Computed values

r2SCAN ΔSCF on r2SCAN+rVV10 geometries run on a-InGaZnO4 with OH coverage of 6.9 nm⁻², surface O atom (bonded to Ga, and to Si of the adsorbate; 1.0 Å below the adsorbate-free surface's top heavy atom) beside reacted SiCl4 (split into Cl3Si (on O) and Cl (on Ga)), coverage = 0.86/nm2 (remark: its lab check passed, but had no case like this; one small patch, and a learned potential made the glass; the surface is metastable, as it has a lower form; other products may be lower) finished: O 1s binding energy (referenced to the vacuum level of the adsorbate-free surface, calibrated to one measured line) = 536.30 eV, O 1s CLS relative to the substrate component = 1.75 eV, O 1s XPS shift due to initial-state effects, measured from the substrate's own peak = 0.85 eV, final-state relaxation term in BE(O 1s) − BE(substrate O 1s) = 0.90 eV
PBEsol ΔSCF on r2SCAN+rVV10 geometries run on hydroxylated (-111) surface of monoclinic HfO2 with 2.3 terminal and 2.3 bridging OH groups per nm², surface O atom (bonded to 3 Hf, and to Si of the adsorbate; 1.1 Å below the adsorbate-free surface's top heavy atom) beside intact adsorbed SiH3(NiPr2), coverage = 0.76/nm2 (remark: its lab check passed, but had no case like this) finished: O 1s binding energy (referenced to the vacuum level of the adsorbate-free surface, calibrated to one measured line) = 536.04 eV, O 1s CLS relative to the substrate component = 0.69 eV
PBEsol ΔSCF on r2SCAN+rVV10 geometries run on hydroxylated α-cristobalite SiO2(101) (single silanols, 4.9 OH/nm²), surface O atom (bonded to H and Si, and to Sn of the adsorbate; donating an H bond to O; 0.3 Å below the adsorbate-free surface's top heavy atom) beside intact adsorbed Sn(OMe)4, coverage = 0.61/nm2 (remark: its lab check passed, but had no case like this) finished: O 1s binding energy (referenced to the vacuum level of the adsorbate-free surface, calibrated to one measured line) = 538.65 eV, O 1s CLS relative to the substrate component = 0.71 eV
r2SCAN ΔSCF on r2SCAN+rVV10 geometries run on bare alpha-Al2O3 (0001), surface O atom (bonded to 5 Al; 2.1 Å below the adsorbate-free surface's top heavy atom; one of 3 alike) beside reacted SiMeCl3 (split into CH3Cl2Si (on Al and O) and Cl (on Al)), coverage = 0.73/nm2 (remark: its lab check passed, but had no case like this; other products may be lower) finished: O 1s binding energy (referenced to the vacuum level of the adsorbate-free surface, calibrated to one measured line) = 535.95 eV, O 1s CLS relative to the substrate component = 0.61 eV, O 1s XPS shift due to initial-state effects, measured from the substrate's own peak = 0.67 eV, final-state relaxation term in BE(O 1s) − BE(substrate O 1s) = -0.06 eV
HSE06 ΔSCF on r2SCAN+rVV10 geometries run on monoclinic ZrO2(-111) hydroxylated to 4.5 bridged OH groups/nm², surface O atom (bonded to H and Zr; accepting an H bond from N; 0.4 Å above the adsorbate-free surface's top heavy atom) beside intact adsorbed SiMe3(NHSiMe3), coverage = 0.75/nm2 (remark: its lab check passed, but had no case like this; a bond of the surface opens) finished: O 1s binding energy (referenced to the vacuum level of the adsorbate-free surface, calibrated to one measured line) = 535.47 eV, O 1s CLS relative to the substrate component = 0.84 eV
HSE06 ΔSCF on r2SCAN+rVV10 geometries run on Si(100)-p(2×2) (clean, buckled dimers), O atom (in C5O5W; bonded to C, and to Si of the surface) of reacted W(CO)6 (split into C5O5W (on Si) and CO (on Si)), coverage = 0.85/nm2 (remark: its lab check passed, but had no case like this; other products may be lower) finished: O 1s binding energy (referenced to the vacuum level of the adsorbate-free surface, calibrated to one measured line) = 538.55 eV